DFT results

The Be–Mg complex (Be_{Ga}–Mg_{Ga}) in gallium nitride (charge -1, spin 1/2, about C1 symmetry, nucleus: Ga with 4 N at 1.94 to 1.96 Å, 3.43 Å from the atom with the most spin) was studied in r2SCAN on HSE06 geometries (remark: the isotropic part lacks core polarization; in a test radical the isotropic part was over 25% off the all-electron value), where its ⁶⁹Ga isotropic hyperfine coupling equals -27.8 MHz and its axial hyperfine coupling constant b of ⁶⁹Ga (with A∥ = a + 2b) equals 0.68 MHz.

An O atom (bonded to 1 In and 3 Ga at 1.94 to 2.23 Å) in indium gallium oxide (amorphous, 1 In per 2 Ga) (undefected host, quenched structure no. 3) was studied in LAK on r2SCAN geometries (remark: such values missed their lab check; a learned potential made the glass), where its nuclear quadrupole coupling constant C_Q of ¹⁷O equals 1.41 MHz.

Within HSE06, a Ta-on-Ti substitution (Ta_{Ti}) in rutile (titanium dioxide) (charge 0, spin 1/2, about C2v symmetry, nucleus: Ti with 6 O at 1.92 to 2.00 Å, 3.56 Å from the atom with the most spin, mean of 2 alike) (remark: hardly checked against measurements for such a metal; the defect's images may have set the spin's place; the orbital term is left out, and may be large) is found to have a ⁴⁷Ti anisotropic hyperfine coupling b (A∥ = a + 2b) of -0.40 MHz.

a shorted capacitor of tetragonal (P4mm) PbZr0.5Ti0.5O3 (001) between TiN(001) electrodes (16 cation planes thick, ending in (Zr,Ti)O2 below and PbO above, ordered alloy, rock-salt TiN strained to fit the film, abrupt single-domain model, polarized toward the top interface) was studied in RPBE on r2SCAN+rVV10 geometries (remark: the same calculation in HSE06 missed its lab check; the electrode is strained by up to 5.5%; sensitive to spin; a band edge may be pinned at the Fermi level), where its n-type SBH (polarization away from the interface) equals 0.28 eV, its electron injection barrier at the electrode to which the polarization points equals 0.25 eV, its p-type Schottky barrier with polarisation pointing away from the interface equals 2.21 eV and its Schottky barrier for holes ΦBp (P toward the contact) equals 2.24 eV.

Within r2SCAN molecular dynamics, the recoil ejection of TiH from the surface of initially bare TiN(100), then modified (added H: 2.8 per nm²) (kick along the outward normal to the group TiH as a whole, which has 5 Ti-N bonds to the surface and whose Ti lies 1.74 Å below the highest atom, 0.71 nm² cell at 0 K, one trajectory after a recoil of 8.873 eV) is found to have a spin magnetic moment within the atom-centered spheres of the TiH at 125.8 fs into the trajectory of 2.05 μ_B.

One impact of a neutral 50 eV Ar atom on β-Si₃N₄(0001) with 6.0 NH₂ and 6.0 NH groups per nm², F-substituted at 4.0 NH₂ sites per nm² (incidence ⊥ surface, F 1.43 Å off the incident axis at depth 0.2 Å, H 1.64 Å off it at depth 0.8 Å, slab T = 0 K, depth from the top host atom (+ below, − above)) was studied in r2SCAN molecular dynamics (remark: one trajectory, not a mean), where its ΔPE at 33.7 fs equals 17.19 eV, its ΔPE at 74.9 fs equals 35.98 eV, its ΔPE at 164.5 fs equals 27.20 eV, its ΔPE at 238.1 fs equals 23.18 eV and its ΔPE at 312.4 fs equals 19.69 eV.

Within RPBE, the S–vacancy complex in cobalt (Fm3̄m) (FM, S coordinated by 12 Co) (remark: not checked against measurements) is found to have a ZPE-uncorrected E_bind(S_i–vacancy) with attraction taken as positive of 2.64 eV.

HCN* → CH* + N* on Ir(111) precovered with 3.9 N/nm² (lateral cell area: 1.03 nm²) was studied in harmonic transition-state theory on optB88-vdW//rev-vdW-DF2 (remark: the same calculation in rev-vdW-DF2 missed its lab check on clean surfaces' barriers; the barrier may be too high, as the path starts above the reactants' lowest state; the layer rearranges into a higher form than its reference, and a lower one may exist; any barrier to entering the layer is left out), where its decadic logarithm of the reactive sticking coefficient at 300 °C in the absence of blocking by the layer equals -8.0.